DFT results

B₃N₂As [P3m1, No. 156]
functional: LDA
calculated Eg: 0.00 eV

ordered AlP₀.₅As₀.₅ [R3m, No. 160]
functional: PET-OMat-S (machine-learned potential)
bulk modulus B: 74 GPa

Sb2Se3, sheet, +1% uniaxial strain along a shortest lattice vector
functional: PBEsol
electron affinity: 4.54 eV

InNaSe [P4/mmm, No. 123]
functional: optB86b-vdW
mean Fermi velocity ⟨vF⟩: 6.463 10⁵ m/s